Within RPBE//rev-vdW-DF2, the reaction SiH3I* → SiH2I* + H* on Si-terminated NiSi2(111) is found to have an E$_{TS}$ − E(gas-phase reactant) of 0.77 eV.
N$_2$H$_4$* → 2 NH$_2$* on acac-precovered Rh(111) (1.9 acac/nm²) (1.57 nm² cell, acac: acetylacetonate) was studied in optB88-vdW//rev-vdW-DF2 (remark: the same calculation in rev-vdW-DF2 missed its lab check on clean surfaces' barriers; any barrier to entering the layer is left out), where its E$_{TS}$ − E(gas-phase reactant) equals -1.37 eV.